Compound & Symmetry & System & Method & Remark & Result \\
\hline
Nb₈TaTi₂ & - & (001) film, ~12 Å thick, indexed on the ordered crystal's axes, outermost Nb replaced by V & PBEsol & - & average DOS within approximately ±0.2 eV of the Fermi level 1.550 states/eV per atom; spin polarisation near the Fermi level 0.96 %; largest atomic spin magnetic moment 1.082 Bohr magnetons \\
Ba₂NbO₆Tb(100) surface & I4/m & 8.9 Å thick film & PBEsol & - & CBM depth below vacuum 2.98 eV \\
CuInMg₄(001) surface & C2/c & 9.9 Å thick film & HSE06 & doubtful: it includes the strain energy of another functional's geometry & surface energy σ 0.83 J/m² \\
Au2BrI & Cmme & Co substituting for Au (6-fold site), 1 in 16 & r2SCAN+D3(BJ) & doubtful & calculated largest spacing between adjacent energy levels near the Fermi level 1.151 eV; calculated energy gap between occupied and unoccupied states 1.151 eV \\
BaGaO₈P₂ & C2/m & Ge replacing P, site fraction 1/6 & r2SCAN & - & cell parameter a 8.140 angstrom; lattice parameter b 5.204 angstrom; cell parameter along the c axis 7.793 angstrom; avg. dopant–NN distance (4 neighbors) 1.745 angstrom; volume change per atom 1.240 % \\
C₃HfNbTa & P4mm & W replacing Ta (site 2 of 2), site fraction 1/8 & PET-OMat-S (machine-learned potential) & - & ΔE_sub 1.79 eV \\
Co₆Fe₃GeMn₂ & Immm & - & r2SCAN & - & volume per atom 11.5 Å3/atom \\
TiZn3 & P63/mmc & (0001) surface, 4.3 Å film & HSE06 & - & calculated VBM–CBM gap 0.00 eV \\
Cr₂Rh & Fd3̄m & vanadium replacing Cr, site fraction 1/16 & PBEsol+DMFT & - & maximum dynamically screened moment of a d shell in the paramagnetic state 0.197 Bohr magnetons; largest instantaneous d-electron local moment 1.935 Bohr magnetons \\
ordered CdS₀.₈Se₀.₂ & Cm & neutral vacant Cd site (site 5 of 5), 30-atom supercell, elemental reference states & r2SCAN & - & E_f 3.86 eV \\
gallium(III) arsenide & - & Mo replacing Ga, site fraction 1/16 & PBEsol & - & ΔE_sub 2.87 eV \\
kieserite-type H₂MnO₅Se & - & neutral Mn antisite on the Se site, supercell size: 36 atoms & r2SCAN & not the ground state & total spin moment m_s of the cell 21 Bohr magnetons; largest atomic spin magnetic moment 4.194 Bohr magnetons \\
LaI2 & Cm & neutral La vacancy, 36-atom cell & rVV10 & - & average DOS within approximately ±0.4 eV of the Fermi level 0.716 states/eV per atom \\
NiRu₂(001) surface & Cmcm & 10.5 Å thick film & HSE06 & doubtful: it includes the strain energy of another functional's geometry & surface energy σ 2.53 J/m² \\
Ag₃Mg₄Pd₂(101̄0) surface & P3̄m1 & 3.9 Å thick film & HSE06 & doubtful: it includes the strain energy of another functional's geometry & surface energy σ 1.05 J/m² \\
ordered La₄As₂.₅P₀.₅ & I4̄ & neutral vacant As site (site 2 of 2), supercell size: 28 atoms & PBEsol & - & average DOS within approximately ±0.4 eV of the Fermi level 0.890 states/eV per atom \\
Ba₂LaO₆Ru & P1̄ & S replacing O (site 1 of 3), site fraction 1/24 & r2SCAN+D3(BJ) & not the ground state & total spin moment m_s of the cell 12 Bohr magnetons; largest atomic spin magnetic moment 1.792 Bohr magnetons \\
BiIn₂Te & R3̄m & neutral Bi interstitial, supercell size: 28 atoms & r2SCAN & doubtful & average DOS within approximately ±0.4 eV of the Fermi level 0.348 states/eV per atom \\
FeInMn₂N & P4/mmm & - & HSE06 & - & average DOS within approximately ±0.4 eV of the Fermi level 0.293 states/eV per atom; spin polarisation near the Fermi level -15.25 %; largest atomic spin magnetic moment 3.639 Bohr magnetons \\
Heusler Co₂MnSi & Fm3̄m & Ir replacing Mn, site fraction 1/8 & PBEsol & doubtful: the average over energy may be far from the value at the Fermi level itself, and can even change the other way & average DOS within approximately ±0.4 eV of the Fermi level 0.499 states/eV per atom; spin polarisation near the Fermi level 23.36 % \\
Co₆ScTi₅(001) surface & Immm & 18.9 Å thick film & r2SCAN+rVV10 & doubtful & average DOS within approximately ±0.2 eV of the Fermi level 0.541 states/eV per atom; spin polarisation near the Fermi level 32.89 %; largest atomic spin magnetic moment 1.394 Bohr magnetons \\
Ag₂Ba₃Mg(110) surface & P4/mmm & 5.7 Å thick film & HSE06 & - & work function 2.21 eV \\
O₂SrTl₂ & R3̄m & sheet, 3L & HSE06+D3 & - & ionization potential 5.39 eV \\
F₃Ir₂O₂ & C2/c & - & PBEsol & - & average DOS within approximately ±0.4 eV of the Fermi level 0.414 states/eV per atom \\